First-principles data

| Formula | Space group | System | Functional | Remark | Density of electronic states g(E) within roughly 0.2 eV on either side of the Fermi level [states/eV per atom] |
|---|---|---|---|---|---|
| HfZr2MoC4 | R3m, no. 160 | (11-20) facet, 8.1-Å-thick slab | r2SCAN | - | 0.285 |
| LaRhCuZn | R3m, no. 160 | (11-20) facet, 4.3-Å-thick slab | r2SCAN | doubtful | 0.568 |